Task: estimate the MN15-L result for IrCuAl2 (space group Cmme) (at 3 GPa).
Answer: density of states within about 0.2 eV of the Fermi energy 0.074 states/eV per atom

Task: estimate the DFT-r2SCAN result for AlWO4 (space group C2/m) ((001) in-plane biaxial strain of -1.2%) (remark: doubtful).
Answer: hole effective mass m_h* harmonically averaged over directions 4.744 mₑ

Q: What does MACE-MPA-0 (machine-learned potential) give for Mn2Co4SiGe (space group P4/mmm) (-2% biaxial strain in the (001) plane)?
A: The cell volume per atom is 11 Å3/atom.

Q: What does DFT-PBEsol give for KCN5O2 (space group Cc) (remark: doubtful)?
A: The effective mass of electrons is 5.52 mₑ.

Q: What does AM05 give for ordered KInS1.5Te0.5 (space group C2)?
A: The effective mass of electrons is 0.34 mₑ.

Task: estimate the DFT-r2SCAN result for Au2LaGeSb (space group P4/nmm).
Answer: ρ 10.45 g/cm3, mean NN distance 2.808 angstrom, lattice parameter a 4.684 angstrom and mean radius of the first coordination shell around the gold site 2.682 angstrom

Task: estimate the DFT-PBEsol result for Zn3CoLa (space group Pm-3m) (pressurized to 5 GPa).
Answer: magnetization M 0.0 μB/atom

Q: What does WC give for Al6Ga2Ru (space group P-62m) (remark: doubtful: it includes the strain energy of another functional's geometry)?
A: The E_form is -0.2 eV atom⁻¹.

Q: What does DFT-PBEsol give for Ca2LuNi7P3 (space group I-4m2) (on the lattice of Ca2LuPt7P3)?
A: The density of states within about 0.4 eV of the Fermi energy is 0.655 states/eV per atom.

Q: What does DFT-HSE06 give for Fe2SrSe6 (space group P-31m) (pressurized to 0.5 GPa)?
A: The calculated VBM–CBM gap is 0.0 eV.

Q: What does PET-OMat-S (machine-learned potential) give for Pt2CuGa (space group P4/mmm)?
A: The cell volume per atom is 14 Å3/atom.

Q: What does DFT-r2SCAN give for Cr2La2CSi2 (space group I4/mmm) (pressurized to 2 GPa)?
A: The lattice parameter a is 4.000 angstrom, the c lattice constant is 15.78 angstrom, the ρ is 5.919 g/cm3, the mean NN distance is 2.288 angstrom, the shortest bond length from La to its first coordination sphere is 2.535 angstrom and the distance from lanthanum to the furthest atom in its first coordination sphere is 2.535 angstrom.